Computed values

Ru2PtNiGe4 in #6 was studied in DFT (PBEsol) (remark: doubtful: it includes the strain energy of another functional's geometry), where its ΔE_f equals -0.37 eV/atom.
In2Cu in #225 (P = 20 GPa, initial symmetry Fm-3m) was studied in PBE+D3(BJ), where its mean atomic volume equals 17.4 Å^3/atom.
Within DFT (PBE), ordered Sn0.5Ge0.25Si0.25 in #25 ((001) biaxial strain, ε = -1%) (remark: doubtful) is found to have a near-Fermi-level density of states (DOS, window half-width ≈ 0.2 eV) of 0.055 states/eV per atom.
Cs2PbF6 in #225 (at 1 GPa) was studied in DFT (PBE), where its mean atomic volume equals 22.1 Å^3/atom.